DFT results

- bare Ru(0001) slab, reaction HfCp(NMe2)3 → C11H22HfN3* + H* (by C-H scission; HfCp(NMe2)3 = (cyclopentadienyl)tris(dimethylamido)hafnium) at a full inhibitor layer of butylamine (bound by BuNH2 → C4H10N* + ½ H2; 2.5 per nm²), 1.57 nm² supercell, gas pressure 10 Pa: transition-state theory on r²SCAN+rVV10 (remark: not checked against measurements; assumes that the H is carried off; the inhibitors move aside, over an unknown barrier; with estimated vibrations) log10 of the site-normalized net reaction rate in s⁻¹ at 150 °C, with competing channels neglected -9.8, log10 of the site-normalized net reaction rate in s⁻¹ at 250 °C, with competing channels neglected -9.3, log10 of the site-normalized net reaction rate in s⁻¹ at 350 °C, with competing channels neglected -8.9
- bare W(110) slab, reaction Hf(MeCp)2Me(OMe) → Hf(MeCp)2(OMe)* + Me* (Hf(MeCp)2Me(OMe) = methoxo(methyl)bis(methylcyclopentadienyl)hafnium) at a full inhibitor layer of acetic acid (bound by AcOH → C2H3O2* + ½ H2; 7.4 per nm²), 1.48 nm² supercell, gas pressure 10 Pa: transition-state theory on rev-vdW-DF2//r²SCAN+rVV10 (remark: not checked against measurements; from a constrained structure, not a true saddle; its electronic state is in doubt; the final products' energy is unknown; with estimated vibrations) log10 of the site-normalized net reaction rate in s⁻¹ at 150 °C, with competing channels neglected -84.3, log10 of the site-normalized net reaction rate in s⁻¹ at 250 °C, with competing channels neglected -69.2, log10 of the site-normalized net reaction rate in s⁻¹ at 350 °C, with competing channels neglected -58.9
- bare Mo(110) slab, reaction Mo(cht)(CO)3 → Mo(cht)(CO)3* (between the inhibitors; Mo(cht)(CO)3 = tricarbonyl(cycloheptatriene)molybdenum) at a full inhibitor layer of ethanol (bound by EtOH → C2H5O* + ½ H2; 5.9 per nm²), 1.54 nm² supercell, gas pressure 10 Pa: transition-state theory on r²SCAN+rVV10 (remark: not checked against measurements; from a constrained structure, not a true saddle; the inhibitors move aside, over an unknown barrier; the top may be a constrained point on the way into the layer; with estimated vibrations) log10 of the site-normalized net reaction rate in s⁻¹ at 150 °C, with competing channels neglected -16.0, log10 of the site-normalized net reaction rate in s⁻¹ at 250 °C, with competing channels neglected -13.7, log10 of the site-normalized net reaction rate in s⁻¹ at 350 °C, with competing channels neglected -12.1
- a-SiO₂ with an OH site density of 4.1 sites/nm², reaction O-H* + Ru(acac)2(CO)2 → O-Ru(acac)(CO)2* + Hacac (Ru(acac)2(CO)2 = bis(acetylacetonato)dicarbonylruthenium) at a full inhibitor layer of acetic acid (bound by AcOH + OH* → C2H3O2* + H2O; 3.4 per nm²), 1.45 nm² supercell, gas pressure 10 Pa: transition-state theory on HSE06-D3(BJ)//r²SCAN+rVV10 (remark: not checked against measurements; crowded by its periodic images; from a constrained structure, not a true saddle; one patch of a glass that a learned potential made; other bonds change too; the slab has a lower form; with estimated vibrations) log10 of the site-normalized net reaction rate in s⁻¹ at 150 °C, with competing channels neglected -20.9, log10 of the site-normalized net reaction rate in s⁻¹ at 250 °C, with competing channels neglected -17.7, log10 of the site-normalized net reaction rate in s⁻¹ at 350 °C, with competing channels neglected -15.5